First-principles data

## amorphous indium gallium oxide with an atomic In:Ga ratio of 1:2, O vacancy with one H 2.5 Å away (charge 0; as H on metal; the missing O was bonded to 1 In and 3 Ga; the metals nearest to the vacant site are Ga at 1.8 Å, Ga at 2.0 Å, Ga at 2.3 Å, In at 2.6 Å and Ga at 3.2 Å)
HSE06 on r²SCAN geometries results
remark: not checked against measurements; a learned potential made the glass; this form is never the stable one in HSE06
overall ESR hyperfine broadening from In, Ga and H nuclei (standard deviation σ): 84.3 mT
rms width of the whole ESR spectrum from In, Ga and H hyperfine coupling with the dominant nucleus omitted: 12.7 mT
normalized participation ratio of the spin density (~180-atom cell): 0.031

## amorphous In-Ga-Zn oxide (In:Ga:Zn = 2:1:2), O vacancy with one H 3.3 Å away (charge 0; as H on metal; the missing O was bonded to 1 In, 1 Ga and 1 Zn; the metals nearest to the vacant site are In at 1.7 Å, Zn at 2.1 Å, In at 2.2 Å, Ga at 3.4 Å and In at 3.5 Å)
LAK on r²SCAN geometries results
remark: not checked against measurements; a learned potential made the glass; this form is never the stable one in HSE06
overall ESR hyperfine broadening from In, Ga and H nuclei (standard deviation σ): 435.6 mT
rms width of the whole ESR spectrum from In, Ga and H hyperfine coupling with the dominant nucleus omitted: 27.0 mT
normalized participation ratio of the spin density (~160-atom cell): 0.042

## InGaZnO4 (amorphous, quench rate = 270 K/ps), O vacancy holding one H (charge 0; as H on metal; the missing O was bonded to 2 In and 1 Ga; nearest metals In at 2.0 Å, In at 2.1 Å, Ga at 2.2 Å, Ga at 3.4 Å and In at 3.5 Å)
LAK on r²SCAN geometries results
remark: not checked against measurements; a learned potential made the glass; the structure isn't a minimum in HSE06; this form is never the stable one in HSE06
overall ESR hyperfine broadening from In, Ga and H nuclei (standard deviation σ): 318.4 mT
rms width of the whole ESR spectrum from In, Ga and H hyperfine coupling with the dominant nucleus omitted: 79.9 mT
normalized participation ratio of the spin density (~170-atom cell): 0.052

## amorphous 1:4:1 indium-gallium-zinc oxide, O vacancy holding one H (charge 0; as H on metal; the missing O was bonded to 3 Ga; nearest metals Ga at 1.8 Å, Ga at 2.1 Å, Ga at 2.3 Å, Zn at 2.8 Å and Ga at 3.1 Å)
r2SCAN results
remark: not checked against measurements; a learned potential made the glass; this form is never the stable one in HSE06
overall ESR hyperfine broadening from In, Ga and H nuclei (standard deviation σ): 172.3 mT
rms width of the whole ESR spectrum from In, Ga and H hyperfine coupling with the dominant nucleus omitted: 18.9 mT
normalized participation ratio of the spin density (~170-atom cell): 0.019

## amorphous 1:1:4 indium-gallium-zinc oxide, O vacancy with one H 2.5 Å away (charge 0; as H on metal; the missing O was bonded to 1 In, 1 Ga and 2 Zn; the metals nearest to the vacant site are Ga at 1.8 Å, Zn at 2.1 Å, In at 2.4 Å, Zn at 2.5 Å and Ga at 3.3 Å)
r2SCAN results
remark: not checked against measurements; a learned potential made the glass; this form is never the stable one in HSE06
overall ESR hyperfine broadening from In, Ga and H nuclei (standard deviation σ): 69.3 mT
rms width of the whole ESR spectrum from In, Ga and H hyperfine coupling with the dominant nucleus omitted: 7.5 mT
normalized participation ratio of the spin density (~160-atom cell): 0.044

## amorphous Ga-Zn oxide (Ga:Zn = 5:1), O vacancy holding one H (charge 0; as H on metal; the missing O was bonded to 2 Ga and 1 Zn; nearest metals Ga at 1.6 Å, Ga at 1.9 Å, Zn at 2.3 Å, Ga at 3.0 Å and Ga at 3.3 Å)
LAK on r²SCAN geometries results
remark: not checked against measurements; a learned potential made the glass; this form is never the stable one in HSE06
overall ESR hyperfine broadening from In, Ga and H nuclei (standard deviation σ): 62.7 mT
rms width of the whole ESR spectrum from In, Ga and H hyperfine coupling with the dominant nucleus omitted: 21.3 mT
normalized participation ratio of the spin density (~170-atom cell): 0.047

## amorphous indium zinc oxide with an atomic In:Zn ratio of 1:5, O vacancy holding one H (charge 0; as H on metal; the missing O was bonded to 3 In; nearest metals In at 2.1 Å, In at 2.2 Å, In at 2.8 Å, In at 3.5 Å and Zn at 3.6 Å)
HSE06 on r²SCAN geometries results
remark: not checked against measurements; a learned potential made the glass; it may ionize in a larger cell; this form is never the stable one in HSE06
overall ESR hyperfine broadening from In, Ga and H nuclei (standard deviation σ): 692.2 mT
rms width of the whole ESR spectrum from In, Ga and H hyperfine coupling with the dominant nucleus omitted: 5.0 mT
normalized participation ratio of the spin density (~150-atom cell): 0.025

## amorphous 1:1:2 indium-gallium-zinc oxide, O vacancy holding one H (charge 0; as H on metal; the missing O was bonded to 3 In and 1 Zn; nearest metals Zn at 1.9 Å, In at 2.0 Å, In at 2.3 Å, In at 2.6 Å and Zn at 3.7 Å)
r2SCAN results
remark: not checked against measurements; a learned potential made the glass; it may ionize in a larger cell; this form is never the stable one in HSE06
overall ESR hyperfine broadening from In, Ga and H nuclei (standard deviation σ): 503.0 mT
rms width of the whole ESR spectrum from In, Ga and H hyperfine coupling with the dominant nucleus omitted: 112.4 mT
normalized participation ratio of the spin density (~160-atom cell): 0.058

## amorphous 2:3:1 indium-gallium-zinc oxide, O vacancy holding one H (charge 0; with one electron trapped on metals)
HSE06 on r²SCAN geometries results
remark: not checked against measurements; a learned potential made the glass; such forms are almost never the stable ones; some sites may ionize in a larger cell; some sites aren't minima in HSE06; some sites have a separate and much higher structure than the next lower charge's
standard deviation σ of the entire electron paramagnetic resonance spectrum due to indium, gallium and hydrogen hyperfine splittings, mean of 22 sites: 256.0 mT
square root of the second central moment of the full In, Ga and H EPR hyperfine pattern, minimum over 22 sites: 65.4 mT
maximum standard deviation of the full EPR spectrum due to In, Ga and H hyperfine coupling among 22 sites: 845.2 mT
1σ scatter over 22 sites in the square root of the second central moment of the full ESR spectrum from In, Ga and H hyperfine splittings: 208.6 mT

## amorphous Ga-Zn oxide (Ga:Zn = 2:1), O vacancy (charge +1; the missing O was bonded to 2 Ga and 1 Zn; nearest metals Ga at 1.9 Å, Zn at 2.5 Å, Zn at 2.9 Å, Ga at 3.2 Å and Ga at 3.5 Å)
HSE06 on r²SCAN geometries results
remark: not checked against measurements; a learned potential made the glass; this form is never the stable one in HSE06
overall ESR hyperfine broadening from In, Ga and H nuclei (standard deviation σ): 114.6 mT
rms width of the whole ESR spectrum from In, Ga and H hyperfine coupling with the dominant nucleus omitted: 9.8 mT
normalized participation ratio of the spin density (~170-atom cell): 0.024

## amorphous In-Ga-Zn oxide (In:Ga:Zn = 3:1:1), O vacancy holding one H (charge 0; as H on metal; the missing O was bonded to 2 In and 2 Zn; nearest metals Zn at 1.9 Å, In at 2.3 Å, In at 2.3 Å, Zn at 2.5 Å and Zn at 3.1 Å)
LAK on r²SCAN geometries results
remark: not checked against measurements; a learned potential made the glass; it may ionize in a larger cell; this form is never the stable one in HSE06
overall ESR hyperfine broadening from In, Ga and H nuclei (standard deviation σ): 495.1 mT
rms width of the whole ESR spectrum from In, Ga and H hyperfine coupling with the dominant nucleus omitted: 20.0 mT
normalized participation ratio of the spin density (~170-atom cell): 0.039

## amorphous 3:2:1 indium-gallium-zinc oxide, O vacancy with one H 3.3 Å away (charge 0; as H on metal; the missing O was bonded to 1 Ga and 3 Zn; the metals nearest to the vacant site are Ga at 1.7 Å, In at 1.9 Å, Zn at 2.2 Å, Ga at 3.3 Å and In at 3.8 Å)
r2SCAN results
remark: not checked against measurements; a learned potential made the glass; this form is never the stable one in HSE06
overall ESR hyperfine broadening from In, Ga and H nuclei (standard deviation σ): 163.2 mT
rms width of the whole ESR spectrum from In, Ga and H hyperfine coupling with the dominant nucleus omitted: 35.0 mT
normalized participation ratio of the spin density (~170-atom cell): 0.052